First-principles data

r²SCAN+rVV10 with HSE06 band edges run on WO3(001) [P4/nmm] grown on SbI3(10-11) [R-3] finished: band offset VBM(film) − VBM(substrate) = -1.94 eV, band offset CBM(film) − CBM(substrate) = -2.47 eV
HSE06 + SOC run on GaAs0.375Sb0.625/In0.1875Al0.8125As0.8125Sb0.1875 heterostructure, (001) orientation, at the in-plane lattice constant of InP finished: band offset CBM(second layer) − CBM(first layer) = 0.300 eV, band offset VBM(first layer) − VBM(second layer) = 0.742 eV, calculated bandgap of the first layer = 0.648 eV, calculated bandgap of the second layer = 1.69 eV
r²SCAN+rVV10 run on Fm-3m Cu(100) on P213 ZrOS(100) finished: shortest interatomic distance across the interface = 2.03 Å, interfacial dipole shift = 0.188 eV
r²SCAN+rVV10 with HSE06 band edges run on P63/mmc WSe2(0001) on C2/m AlNbO4(001) finished: band offset VBM(film) − VBM(substrate) = 3.19 eV, band offset CBM(film) − CBM(substrate) = -0.510 eV
r²SCAN+rVV10 with HSE06 band edges run on 1L-PtSTe/1L-MoSSe (remark: this method failed a lab check: barrier for holes) finished: band offset VBM(bottom layer) − VBM(top layer) = -0.577 eV
r²SCAN+rVV10 with HSE06 band edges run on P63mc AlN(0001)A on 6H SiC(0001)B, fit 2 finished: band offset VBM(film) − VBM(substrate) = -2.51 eV, band offset CBM(film) − CBM(substrate) = 0.215 eV
r²SCAN+rVV10 with HSE06 band edges run on Tl2BeF4(001) [Pnma] grown on CuBS2(103) [I-42d] finished: band offset VBM(film) − VBM(substrate) = -1.62 eV, band offset CBM(film) − CBM(substrate) = 0.708 eV
r²SCAN+rVV10 run on 1L-MoTeS/1L-HfSe2 finished: interlayer binding energy = 15.6 meV/Å^2, interfacial distance = 3.37 Å, dipole-induced potential step at the interface = 0.0364 eV